Calculations on As₂K₃MnO₈ (No. 12) with r²SCAN+U yield a volume per atom of 14.6 A^3/atom.